O vacancy near the amorphous HfO2/amorphous InGa3Zn2O8 interface, 1.0 Å into the amorphous HfO2 from interface 1, total charge 0, reaction: the O vacancy + H2 → 2 H on its cations; HISS (remark: one path at one site in one model; the H2 is bound to the site; an end point may not be fully relaxed; more than one step, with one saddle converged; the reactants have a lower arrangement; not checked against measurements); E_TS − E_IS 0.15 eV
gas-phase reaction BiCl2(OEt) → BiCl2 + OEt; a collision-limit estimate on PBE0-D3(BJ) (remark: not checked against measurements); log₁₀ of the upper-bound high-pressure-limit rate coefficient in s⁻¹ at 200 °C -6.7; log₁₀ of the upper-bound high-pressure-limit rate coefficient in s⁻¹ at 300 °C -2.1; log₁₀ of the upper-bound high-pressure-limit rate coefficient in s⁻¹ at 400 °C 1.2